DFT results

Calculations on Sc$_{4}$AuSeS$_{2}$ [No. 10] with r2SCAN+SOC yield a near-Fermi-level density of states (DOS, window half-width ≈ 0.4 eV) of 0.542 states/eV per atom.

Calculations on the (101) surface of HgS (mercury(II) sulfide) [No. 136] (14.4 Å thin film) with BLYP yield an electron affinity (EA) of 3.67 eV.

Calculations on the (10-10) surface of W6Ag [R-3] (10.3 Å film) with PET-OMAD-S (machine-learned potential) yield a specific surface energy of 2.80 J/m².

Calculations on the neutral indium vacancy (site 2 of 4) in ordered InSe$_{0.5}$S$_{0.5}$ [No. 186] (cell size N$_{atoms}$ = 48) with rVV10 (remark: doubtful: the moment doesn't fit the electron count, so bands are partly filled on this k-mesh) yield a net magnetic moment of the simulation cell (spin only) of 0.760 Bohr magnetons and a highest spin moment of any atom of 0.136 Bohr magnetons.

Calculations on a neutral sulfur antisite on the arsenic site in Mo$_{2}$AsS$_{2}$ [No. 2] (cell size N$_{atoms}$ = 30) with r2SCAN yield a near-Fermi-level density of states (DOS, window half-width ≈ 0.4 eV) of 0.304 states/eV per atom.

Calculations on a neutral molybdenum antisite on the niobium site in NbVMo$_{2}$ [No. 225] (32-atom supercell, elemental reference states) with r2SCAN yield a ΔE$_{f}$ of -0.08 eV.

Calculations on the neutral oxygen vacancy (site 2 of 2) in Sc$_{2}$PbHfO$_{6}$ [No. 146] (40-atom supercell, elemental reference states) with MACE-MPA-0 (machine-learned potential) yield a ΔE$_{f}$ of 5.51 eV.

Calculations on the (11-20) surface of YGaSe$_{2}$ [No. 166] (10.1 Å thin film) with HSE06 yield a computed E$_{gap}$ of 1.11 eV.

Calculations on Pd$_{2}$Au$_{8}$Al [No. 12] with PET-MAD-S 1.6 (machine-learned potential) (remark: without LO-TO splitting) yield an ω$_{max}$(Γ) of 181 1/cm.

Calculations on strontium substituting for potassium (12-fold site) in K$_{8}$Na$_{3}$Tl$_{13}$ [No. 166] (1 of 8 replaced) with rMS-RPBEl yield a near-Fermi-level density of states (DOS, window half-width ≈ 0.4 eV) of 0.268 states/eV per atom.

With SG4, we obtain for ZrRhAg$_{2}$ [No. 139] a K$_{0}$ of 162 GPa.

With r2SCAN, we obtain for the neutral zinc vacancy in Ca$_{3}$Ag$_{2}$Zn$_{2}$P$_{4}$ [No. 164] (cell size N$_{atoms}$ = 33) a near-Fermi-level density of states (DOS, window half-width ≈ 0.4 eV) of 0.244 states/eV per atom.

With LDA, we obtain for a neutral thallium antisite on the lanthanum site in LaHg$_{2}$Tl [No. 225] (cell size N$_{atoms}$ = 32) a near-Fermi-level density of states (DOS, window half-width ≈ 0.4 eV) of 0.422 states/eV per atom.

With r2SCAN, we obtain for a substitutional tin impurity in body-centered cubic vanadium metal (1 of 32 replaced) a substitution energy of -0.47 eV.

Calculations on the (100) surface of ferruccite (sodium borofluoride) [No. 63] (3.4 Å thin film) with LDA yield an electron affinity (EA) of 1.85 eV.

With LDA, we obtain for a neutral C interstitial in MgAg8Sn2 [P-1] (33-atom cell, from the pure elements) (remark: doubtful: it includes the strain energy of another functional's geometry) a ΔE$_{f}$ of 3.54 eV.